DFT results

When PdBr2 (P21/c) is measured, the formation enthalpy is -104.2 kJ/mol, or -0.36 eV/atom (298 K).
Task: estimate the DFT-r2SCAN result for the palladium bromide PdBr2 (space group C2/m).
Answer: heat of formation -0.4 eV per atom

In the lab, As2O3 (P21/c) shows a formation enthalpy of -156.2 kcal/mol (claudetite, single crystal, 298 K).
Task: estimate the r²SCAN+D4 result for claudetite II (As2O3).
Answer: heat of formation -1.3 eV per atom